tetragonal CaNi2As2 (No. 139) / the RPA on formation and cohesion (on r2SCAN's orbitals) / cohesive energy in the random-phase approximation 3.79 eV atom⁻¹